Computed values

Formula  Space group  Case  Functional  Remark  Result
α-quartz SiO2  P3221  C on Si's site next to Ga on Si's site, charge 0, spin 1/2, about C1 symmetry, nucleus: Si with 4 O at 1.60 to 1.66 Å, 1.66 Å from the atom with the most spin  DD-PBE0 on HSE06 geometries  the isotropic part lacks core polarization  isotropic hyperfine constant a(²⁹Si) 41.8 MHz; A<sub>dip</sub>(²⁹Si) (A∥ = A<sub>iso</sub> + 2A_dip) -0.77 MHz
clean Mo(110)  -  reaction Mo(PhEt)2 → C16H19Mo* + H* (by C-H scission; Mo(PhEt)2 = bis(ethylbenzene)molybdenum) at a full inhibitor layer of trimethoxy(propyl)silane (bound by Si(nPr)(OMe)3 → SiC5H13O2* + CH2O* + ½ H2; 2.0 per nm²), 1.54 nm² periodic slab, gas held at 10 Pa  transition-state theory on r²SCAN+rVV10  not checked against measurements; an unconfirmed saddle; with estimated vibrations  k<sub>B</sub> T² d ln k/dT for the reaction from the adsorbed state at 250 °C 0.91 eV; log10 of the pre-exponential factor for the reaction from the adsorbed state in s⁻¹ at 250 °C 12.5; log10 of the first-order rate constant for reaction of the adsorbed species, in s⁻¹, at 250 °C 3.6; common logarithm of the rate coefficient for the reverse process (per second) at 250 °C 1.7; lg of the reactive collision probability at the surface at 250 °C -7.7
perovskite-phase SrTiO<sub>3</sub> with Ca occupying 4 of the Sr sites in 8 formula units  -  one SQS supercell at zero stress, Pmm2 symmetry, a<sub>pc</sub> ≤ b<sub>pc</sub> ≤ c<sub>pc</sub>  DFT-PBEsol  the same calculation in PBEsol on the r2SCAN+rVV10 structure missed its lab check  optical dielectric constant ε<sub>opt</sub> (E ∥ a) 6.03; electronic dielectric constant ε<sub>∞</sub> along b 6.01; optical permittivity ε<sub>∞</sub> along c 5.45
zirconium trialuminide  I4/mmm  substitutional Ni on the Al site, Al 4c site, D0_23 structure  LAK + defect scattering theory  not checked against measurements; may not be converged with the cell's size  isotropic average of the dilute-limit defect resistivity per at.% 13.9 μΩ cm per at.%